First-principles data

DFT-r2SCAN gives La3CoIn in C2/m a free-carrier plasma energy without interband screening of 2.50 eV, a smallest principal Drude plasma energy ħω_p of 2.29 eV, an energy of the lowest plasmon mode of 10.63 eV, a LSPR quality factor −ε′/ε″ (λ = 633 nm) of 0.09, a solar-weighted absorptance of an optically thick sample of 41 % and a fraction of daylight transmitted by a 10-nm-thick film of 21 %.

DFT-r2SCAN predicts that LaScZnGa intermetallic in #216 has a free-carrier plasma energy without interband screening of 3.56 eV, an energy of the lowest plasmon mode of 12.89 eV, a LSPR quality factor −ε′/ε″ (λ = 633 nm) of 0.11, a solar-weighted absorptance of an optically thick sample of 44 %, a fraction of daylight transmitted by a 10-nm-thick film of 23 % and a mean interband ε″ (800–2500 nm) of 29.

DFT-r2SCAN gives PdCu5Au4 intermetallic in #123 a free-carrier plasma energy without interband screening of 7.29 eV, a smallest principal Drude plasma energy ħω_p of 7.16 eV, a LSPR quality factor −ε′/ε″ (λ = 633 nm) of 1.1, a solar-weighted absorptance of an optically thick sample of 25 %, a fraction of daylight transmitted by a 10-nm-thick film of 37 % and a spectral width of the indefinite-permittivity range of 0.00 eV.

DFT-r2SCAN predicts that CaSc2Pd4Ga intermetallic in #166 has a free-carrier plasma energy without interband screening of 4.46 eV, a smallest principal Drude plasma energy ħω_p of 4.39 eV, an energy of the lowest plasmon mode of 11.11 eV, a LSPR quality factor −ε′/ε″ (λ = 633 nm) of 0.30, a solar-weighted absorptance of an optically thick sample of 39 % and a fraction of daylight transmitted by a 10-nm-thick film of 43 %.

DFT-r2SCAN gives the tantalum silicide TaSi in #71 a free-carrier plasma energy without interband screening of 2.21 eV, a smallest principal Drude plasma energy ħω_p of 2.11 eV, an energy of the lowest plasmon mode of 20.67 eV, a solar-weighted absorptance of an optically thick sample of 47 %, a fraction of daylight transmitted by a 10-nm-thick film of 23 % and a spectral width of the indefinite-permittivity range of 0.00 eV.

DFT-r2SCAN gives the zirconium nickel nitride Zr2NiN in #63 a free-carrier plasma energy without interband screening of 3.92 eV, a smallest principal Drude plasma energy ħω_p of 3.26 eV, an energy of the lowest plasmon mode of 14.45 eV, a solar-weighted absorptance of an optically thick sample of 47 %, a fraction of daylight transmitted by a 10-nm-thick film of 29 % and a spectral width of the indefinite-permittivity range of 0.00 eV.

DFT-r2SCAN gives LaPdZn2Ga intermetallic in #44 a free-carrier plasma energy without interband screening of 4.38 eV, a smallest principal Drude plasma energy ħω_p of 4.21 eV, an energy of the lowest plasmon mode of 12.42 eV, a LSPR quality factor −ε′/ε″ (λ = 633 nm) of 0.64, a solar-weighted absorptance of an optically thick sample of 36 % and a fraction of daylight transmitted by a 10-nm-thick film of 33 %.

DFT-r2SCAN predicts that Ni2CuGa in Fm-3m has a free-carrier plasma energy without interband screening of 6.28 eV, an energy of the lowest plasmon mode of 14.95 eV, a LSPR quality factor −ε′/ε″ (λ = 633 nm) of 0.38, a solar-weighted absorptance of an optically thick sample of 37 %, a fraction of daylight transmitted by a 10-nm-thick film of 34 % and a mean interband ε″ (800–2500 nm) of 21.

DFT-r2SCAN predicts that Hf3Ti intermetallic in #194 has a free-carrier plasma energy without interband screening of 3.87 eV, an energy of the lowest plasmon mode of 16.56 eV, a solar-weighted absorptance of an optically thick sample of 42 %, a fraction of daylight transmitted by a 10-nm-thick film of 17 %, a spectral width of the indefinite-permittivity range of 0.00 eV and a mean interband ε″ (800–2500 nm) of 34.

DFT-r2SCAN gives Pd3Ag2Al in Cmmm a free-carrier plasma energy without interband screening of 5.67 eV, a smallest principal Drude plasma energy ħω_p of 4.81 eV, a LSPR quality factor −ε′/ε″ (λ = 633 nm) of 0.59, a solar-weighted absorptance of an optically thick sample of 33 %, a fraction of daylight transmitted by a 10-nm-thick film of 32 % and a spectral width of the indefinite-permittivity range of 0.00 eV.

DFT-r2SCAN predicts that HfZrRhIr in F-43m has a free-carrier plasma energy without interband screening of 6.26 eV, an energy of the lowest plasmon mode of 12.42 eV, a LSPR quality factor −ε′/ε″ (λ = 633 nm) of 0.57, a solar-weighted absorptance of an optically thick sample of 38 %, a fraction of daylight transmitted by a 10-nm-thick film of 51 % and a mean interband ε″ (800–2500 nm) of 29.

DFT-r2SCAN predicts that Zr5CP3 in #193 has a free-carrier plasma energy without interband screening of 2.64 eV, a smallest principal Drude plasma energy ħω_p of 2.20 eV, an energy of the lowest plasmon mode of 19.71 eV, a LSPR quality factor −ε′/ε″ (λ = 633 nm) of 0.01, a solar-weighted absorptance of an optically thick sample of 43 % and a fraction of daylight transmitted by a 10-nm-thick film of 23 %.

DFT-r2SCAN predicts that the scandium ruthenium silicide Sc5Ru6Si in #71 has a free-carrier plasma energy without interband screening of 4.17 eV, a smallest principal Drude plasma energy ħω_p of 3.12 eV, an energy of the lowest plasmon mode of 12.02 eV, a solar-weighted absorptance of an optically thick sample of 41 %, a fraction of daylight transmitted by a 10-nm-thick film of 35 % and a spectral width of the indefinite-permittivity range of 0.00 eV.

DFT-r2SCAN gives CuIn intermetallic in #63 a free-carrier plasma energy without interband screening of 8.60 eV, a smallest principal Drude plasma energy ħω_p of 8.10 eV, an energy of the lowest plasmon mode of 11.74 eV, a LSPR quality factor −ε′/ε″ (λ = 633 nm) of 0.63, a solar-weighted absorptance of an optically thick sample of 19 % and a fraction of daylight transmitted by a 10-nm-thick film of 18 %.

DFT-r2SCAN predicts that Zr2AuAl2 intermetallic in #127 has a free-carrier plasma energy without interband screening of 2.46 eV, a smallest principal Drude plasma energy ħω_p of 1.66 eV, an energy of the lowest plasmon mode of 14.66 eV, a solar-weighted absorptance of an optically thick sample of 48 %, a fraction of daylight transmitted by a 10-nm-thick film of 20 % and a spectral width of the indefinite-permittivity range of 0.15 eV.

DFT-r2SCAN predicts that RhAu2Ga8 intermetallic in #12 has a free-carrier plasma energy without interband screening of 5.81 eV, a smallest principal Drude plasma energy ħω_p of 5.49 eV, an energy of the lowest plasmon mode of 14.43 eV, a LSPR quality factor −ε′/ε″ (λ = 633 nm) of 0.71, a solar-weighted absorptance of an optically thick sample of 26 % and a fraction of daylight transmitted by a 10-nm-thick film of 17 %.

DFT-r2SCAN gives Zn2In3Ga7 intermetallic in #10 a free-carrier plasma energy without interband screening of 7.41 eV, a smallest principal Drude plasma energy ħω_p of 6.47 eV, an energy of the lowest plasmon mode of 12.66 eV, a LSPR quality factor −ε′/ε″ (λ = 633 nm) of 1.4, a solar-weighted absorptance of an optically thick sample of 15 % and a fraction of daylight transmitted by a 10-nm-thick film of 12 %.

DFT-r2SCAN predicts that Ba2RhPd3In4 in P-4m2 has a free-carrier plasma energy without interband screening of 3.92 eV, a smallest principal Drude plasma energy ħω_p of 2.78 eV, an energy of the lowest plasmon mode of 10.35 eV, a LSPR quality factor −ε′/ε″ (λ = 633 nm) of 0.73, a solar-weighted absorptance of an optically thick sample of 34 % and a fraction of daylight transmitted by a 10-nm-thick film of 39 %.

r2SCAN+rVV10 gives La5P4O in #79 a free-carrier plasma energy without interband screening of 2.66 eV, a smallest principal Drude plasma energy ħω_p of 2.45 eV, an energy of the lowest plasmon mode of 0.97 eV, a transparency window width above the plasmon energy of 0.36 eV, a solar-weighted absorptance of an optically thick sample of 68 % and a fraction of daylight transmitted by a 10-nm-thick film of 51 %.

DFT-r2SCAN gives RhZnIn intermetallic in #189 a free-carrier plasma energy without interband screening of 5.46 eV, a smallest principal Drude plasma energy ħω_p of 5.10 eV, an energy of the lowest plasmon mode of 12.76 eV, a LSPR quality factor −ε′/ε″ (λ = 633 nm) of 0.28, a solar-weighted absorptance of an optically thick sample of 36 % and a fraction of daylight transmitted by a 10-nm-thick film of 25 %.

DFT-r2SCAN gives the zirconium rhodium phosphide ZrRhP in #11 a free-carrier plasma energy without interband screening of 2.19 eV, a smallest principal Drude plasma energy ħω_p of 1.51 eV, an energy of the lowest plasmon mode of 20.34 eV, a solar-weighted absorptance of an optically thick sample of 49 %, a fraction of daylight transmitted by a 10-nm-thick film of 17 % and a spectral width of the indefinite-permittivity range of 0.00 eV.

DFT-r2SCAN gives BaCo2B2 in I4/mmm a free-carrier plasma energy without interband screening of 3.09 eV, a smallest principal Drude plasma energy ħω_p of 2.51 eV, an energy of the lowest plasmon mode of 11.60 eV, a solar-weighted absorptance of an optically thick sample of 57 %, a fraction of daylight transmitted by a 10-nm-thick film of 40 % and a spectral width of the indefinite-permittivity range of 0.00 eV.

DFT-r2SCAN gives the gadolinium nickel silicide Gd3NiSi2 in #62 a free-carrier plasma energy without interband screening of 1.71 eV, a smallest principal Drude plasma energy ħω_p of 0.93 eV, an energy of the lowest plasmon mode of 14.52 eV, a solar-weighted absorptance of an optically thick sample of 52 %, a fraction of daylight transmitted by a 10-nm-thick film of 30 % and a spectral width of the indefinite-permittivity range of 0.00 eV.

DFT-r2SCAN predicts that the palladium copper telluride Pd4Cu3Te in #69 has a free-carrier plasma energy without interband screening of 4.75 eV, a smallest principal Drude plasma energy ħω_p of 3.77 eV, a LSPR quality factor −ε′/ε″ (λ = 633 nm) of 0.35, a solar-weighted absorptance of an optically thick sample of 39 %, a fraction of daylight transmitted by a 10-nm-thick film of 25 % and a spectral width of the indefinite-permittivity range of 0.00 eV.

DFT-r2SCAN predicts that the zirconium ruthenium gallium silicide Zr2Ru5GaSi2 in #127 has a free-carrier plasma energy without interband screening of 2.47 eV, a smallest principal Drude plasma energy ħω_p of 1.55 eV, an energy of the lowest plasmon mode of 20.76 eV, a solar-weighted absorptance of an optically thick sample of 49 %, a fraction of daylight transmitted by a 10-nm-thick film of 20 % and a spectral width of the indefinite-permittivity range of 0.00 eV.

DFT-r2SCAN gives NiRuIr2 intermetallic in #123 a free-carrier plasma energy without interband screening of 7.47 eV, a smallest principal Drude plasma energy ħω_p of 6.63 eV, a LSPR quality factor −ε′/ε″ (λ = 633 nm) of 0.67, a solar-weighted absorptance of an optically thick sample of 22 %, a fraction of daylight transmitted by a 10-nm-thick film of 9 % and a spectral width of the indefinite-permittivity range of 0.00 eV.

DFT-r2SCAN gives BaMg3Ag2 in P6/mmm a free-carrier plasma energy without interband screening of 4.05 eV, a smallest principal Drude plasma energy ħω_p of 3.17 eV, an energy of the lowest plasmon mode of 8.51 eV, a LSPR quality factor −ε′/ε″ (λ = 633 nm) of 1.2, a solar-weighted absorptance of an optically thick sample of 25 % and a fraction of daylight transmitted by a 10-nm-thick film of 35 %.

DFT-r2SCAN predicts that the calcium gold silicide Ca4Au5Si2 in #10 has a free-carrier plasma energy without interband screening of 3.77 eV, a smallest principal Drude plasma energy ħω_p of 3.20 eV, an energy of the lowest plasmon mode of 11.37 eV, a LSPR quality factor −ε′/ε″ (λ = 633 nm) of 0.91, a solar-weighted absorptance of an optically thick sample of 40 % and a fraction of daylight transmitted by a 10-nm-thick film of 43 %.

DFT-r2SCAN predicts that L21 Co2HfAl has a free-carrier plasma energy without interband screening of 4.00 eV, an energy of the lowest plasmon mode of 16.87 eV, a solar-weighted absorptance of an optically thick sample of 52 %, a fraction of daylight transmitted by a 10-nm-thick film of 27 % and a mean interband ε″ (800–2500 nm) of 11.

DFT-r2SCAN predicts that D022 HfGa3 in #139 has a free-carrier plasma energy without interband screening of 5.55 eV, a smallest principal Drude plasma energy ħω_p of 5.18 eV, an energy of the lowest plasmon mode of 14.88 eV, a solar-weighted absorptance of an optically thick sample of 43 %, a fraction of daylight transmitted by a 10-nm-thick film of 12 % and a spectral width of the indefinite-permittivity range of 0.00 eV.

DFT-r2SCAN gives CaNiRh2C in P4/mmm a free-carrier plasma energy without interband screening of 2.75 eV, a smallest principal Drude plasma energy ħω_p of 2.27 eV, an energy of the lowest plasmon mode of 12.51 eV, a LSPR quality factor −ε′/ε″ (λ = 633 nm) of 0.26, a solar-weighted absorptance of an optically thick sample of 42 % and a fraction of daylight transmitted by a 10-nm-thick film of 25 %.

DFT-r2SCAN gives Mg5CuZn intermetallic in #123 a free-carrier plasma energy without interband screening of 7.05 eV, a smallest principal Drude plasma energy ħω_p of 6.68 eV, an energy of the lowest plasmon mode of 11.20 eV, a LSPR quality factor −ε′/ε″ (λ = 633 nm) of 0.79, a solar-weighted absorptance of an optically thick sample of 21 % and a fraction of daylight transmitted by a 10-nm-thick film of 17 %.